{"compound": "amorphous SiO2 on an amorphous InGaZnO4 substrate (structural model 2)", "system": "O atom (bonded to 1 H at 0.97 Å, 2 Zn at 2.00 to 2.10 Å and 1 In at 2.24 Å; bonded to the added H; 2.6 Å into the amorphous InGaZnO4 from the interface) at an O vacancy with added H and F (charge +2; 0.9 Å into the amorphous InGaZnO4 from the interface) in a stack", "method": "PBEsol ΔSCF on HSE06 geometries", "remark": "atoms' shifts narrowly missed their lab check; one small model of the interface", "core-level O 1s binding-energy shift (relative to the mean line inside the amorphous InGaZnO4 without the defect) [eV]": 2.39, "initial-state part of the O 1s shift (relative to the mean line inside the amorphous InGaZnO4 without the defect) [eV]": 1.71, "final-state (screening) part of the O 1s shift (relative to the mean line inside the amorphous InGaZnO4 without the defect) [eV]": 0.68}
{"compound": "a-GaZnO (Ga:Zn = 2:1)", "system": "O atom (of a hydroxyl; neighbours Ga at 1.88 Å (which has 4 O), Zn at 2.02 Å (4 O); H at 0.980 Å; 0.98 Å from the defect) at interstitial H (charge +1; as a hydroxyl; nearest metals Ga at 2.4 Å, Zn at 2.4 Å, Ga at 2.6 Å, Ga at 3.1 Å and Ga at 3.3 Å)", "method": "r²SCAN ΔSCF", "remark": "a learned potential made the glass; without the cell's charged background, about 0.2 eV higher per unit of positive charge", "core-level O 1s binding-energy shift (relative to its element's mean in the defect-free film) [eV]": 1.56}
{"compound": "metal-insulator-metal stack (amorphous HfO2, TiN(001) electrodes)", "system": "O atom (bonded to 3 Hf at 1.99 to 2.31 Å; 2.7 Å from the defect's centre; 4.0 Å into the amorphous HfO2 from the electrode's outer plane) at interstitial O (1.9 Å into the amorphous HfO2 from the electrode's outer plane) in a stack", "method": "LAK ΔSCF on r²SCAN geometries", "remark": "atoms' shifts narrowly missed their lab check; one small model of the interface; the stack has a lower, rebuilt form; includes a wider rearrangement of the stack; atoms move off their sites; the shift's zero is unsure by a few tenths of an eV", "core-level O 1s binding-energy shift (relative to the mean line 3 to 5.5 Å from the metal in the amorphous HfO2 without the defect) [eV]": -0.70}
{"compound": "HfO2-on-SiO2 dielectric stack on the (110) surface of silicon", "system": "O atom (bonded to 3 Hf at 2.01 to 2.07 Å; 2.4 Å from the defect's centre; 1.2 Å into the amorphous HfO2 from the SiO2/HfO2 interface nearest the channel's lower face) at interstitial H (charge -1; 0.3 Å into the amorphous HfO2 from the SiO2/HfO2 interface nearest the channel's lower face) in a stack", "method": "r²SCAN ΔSCF on HSE06 geometries", "remark": "atoms' shifts narrowly missed their lab check; one small model of the interface", "core-level O 1s binding-energy shift (relative to the same atom without the defect) [eV]": -0.39}